DFT results

Al2GeO5(001) slab (Cmcm), t_film = 9.4 Å
functional: DFT (r2SCAN)
ionization potential (IP): 8.54 eV

L12-ordered CrPt3, germanium substitutional on platinum (Ge_Pt), doped with 8.33% germanium
functional: DFT (PBEsol)
DOS near E_F (about ±0.4 eV): 0.865 states/eV per atom
spin polarization near the Fermi level: 71.94 %
net magnetic moment of the simulation cell (spin only): 12.46 μ_B
max. atomic spin moment m_s: 2.916 μ_B